Simulation summary

Compound & Space group & Case & Functional & Remark & Result & expt. \\
\hline
trigonal Ga$_2$Mn$_2$Se$_5$ & P$\bar{3}$m1 & - & r2SCAN+rVV10 & - & density 5.20 g/cm³; energy above competing phases 20 meV/atom; cohesive energy 3.73 eV/atom & - \\
orthorhombic Cs$_2$P$_2$Sn & Ibam & - & r2SCAN+rVV10 & - & volume 37 Å³/atom & - \\
trigonal Ir$_2$O$_6$Sr & P$\bar{3}$1m & - & a search for hops corrected in HSE06 (with a learned potential, which alone relaxed some or all structures) & - & migration barrier for O by vacancies along the easiest path, by HSE06 1.32 eV & - \\
tetragonal NiZn$_3$ & I4/mmm & (112) surface plane & RPBE & relaxed again to a volume 8% larger than its try's & adsorption energy of H by RPBE -0.05 eV; adsorption energy of OH by RPBE 0.12 eV; adsorption energy of H less that of OH by RPBE -0.18 eV & - \\
monoclinic GeSSe & P2$_1$/c & - & r2SCAN+rVV10 & - & density 3.95 g/cm³; energy above competing phases 7 meV/atom; cohesive energy 3.62 eV/atom & GeSSe (α): density 4 g/cm³ \\
orthorhombic CaMgZn & Amm2 & (120) surface plane & r²SCAN & - & surface energy 0.8 J/m2 & - \\
monoclinic MgS$_3$Zn$_2$ & Cc & - & r²SCAN & - & bulk modulus 72 GPa & - \\
hexagonal Cu$_3$Ga & P6$_3$/mmc & - & r²SCAN & - & formation energy -0.1 eV/atom & - \\